Calculated properties

Pd(111)/1L SnS
functional: r²SCAN+rVV10 with HSE06 band edges
remark: this method failed a lab check: a barrier's change between two contacts, against spectra
n-SBH: 0.964 eV
p-SBH: 1.174 eV

ScGa2 on ZnO(10-10)
functional: r²SCAN with HSE06 band edges
remark: this method failed its lab check
n-SBH: -0.31 eV
p-SBH: 2.81 eV

tetragonal YB4(110) on a monoclinic As2Te3(100) substrate
functional: r²SCAN+rVV10 with HSE06 band edges
remark: this method failed a lab check: a barrier's change between two metals on one substrate
n-SBH: 0.24 eV
p-SBH: 0.42 eV

cubic NdTe(100) on a cubic ZnTe(110) substrate
functional: r²SCAN+rVV10 with HSE06 band edges
remark: this method failed a lab check: a barrier's change between two metals on one substrate; 4f levels left out
n-SBH: 0.66 eV
p-SBH: 1.38 eV

amorphous TiZrO4 on Ge
functional: r²SCAN with hybrid band edges
remark: a learned potential made the glass; this method failed its lab check
CBO (TiZrO4 minus Ge): 1.572 eV
VBO (barrier for holes from Ge into TiZrO4): 2.846 eV

RuAl(110)–polar orthorhombic hafnia-type ZrO2(210) interface
functional: r²SCAN+rVV10 with HSE06 band edges
n-SBH: 2.06 eV

Si(110)–Hf2Si interface, with As segregated at the interface
functional: r²SCAN with HSE06 band edges
remark: this method failed its lab check
n-SBH: 0.29 eV
p-SBH: 0.83 eV

In2AsP(110)–TiN interface
functional: r²SCAN with HSE06 band edges
remark: this method failed a lab check: a barrier's change between two contacts on one III–V crystal; this method failed a lab check: a barrier's change between two nitrides or other such compounds on Si or Ge
n-SBH: -0.15 eV
p-SBH: 0.90 eV

monolayer PtSe2 on VTe2
functional: r²SCAN+rVV10 with HSE06 band edges
remark: this method failed a lab check: a barrier's change between two contacts, against spectra
n-SBH: 0.817 eV
p-SBH: 0.924 eV

AlN(0001)–ScAg interface
functional: r²SCAN with HSE06 band edges
remark: this method failed its lab check
n-SBH: 3.14 eV
p-SBH: 2.47 eV

tetragonal WSi2(101) on a trigonal SrZn2As2(10-11) substrate
functional: r²SCAN+rVV10 with HSE06 band edges
remark: this method failed a lab check: a barrier's change between two metals on one substrate
n-SBH: 0.75 eV
p-SBH: 0.34 eV

SiGe(100)–PdSn4 interface
functional: r²SCAN with HSE06 band edges
remark: this method failed its lab check
n-SBH: 0.83 eV
p-SBH: 0.20 eV